| Formula | Space group | Case | Functional | Remark | Result | expt. |
|---|---|---|---|---|---|---|
| Mg2Hg4TeSSe4 | C2/m | - | PBEsol | - | calculated electronic band gap 0.0 eV | - |
| TiW3 | Immm | - | HSE06 | without LO-TO splitting | top zone-centre optical mode 306 cm^-1 | - |
| Ta3NbAsSb3 | Cm | - | r²SCAN | - | formation energy from the elements -0.2 eV/atom | - |
| rhombohedral Al4C3 | R-3m | (10-10) biaxial strain, ε = +1% | r²SCAN | - | calculated electronic band gap 1.6 eV | unstrained Al4C3 (R-3m): band gap 3.0 eV (approximate value) |
| Zn4S2SeTe | Pm | - | Stillinger-Weber (force field) | without LO-TO splitting | top zone-centre optical mode 436 cm^-1 | - |
| ScCuSe2 | P-42_1m | - | MACE-MPA-0 (machine-learned potential) | without LO-TO splitting | top zone-centre optical mode 230 cm^-1 | - |
| SnSi6C | P-42m | (001) biaxial strain, ε = -1.2% | SCAN+rVV10 | - | total energy per atom referenced to zero strain 3.203 meV atom⁻¹; mean in-plane normal stress in the tension-positive convention -2.344 GPa | - |
| CsScMnCl6 | P312 | - | LDA | - | magnetic moment 0.6 μ_B/atom | - |